parallel bilayer of SnS2 on H-MoTe2 in AbA AbC stacking, sites lettered from the bottom, anions in capitals, strained to a common lattice by HSE06-D3(BJ) on r2SCAN+rVV10 geometries (remark: not checked against measurements; sensitive to the layer spacing, which this method didn't relax) → energy relative to AbA BcA stacking 147.31 meV per unit cell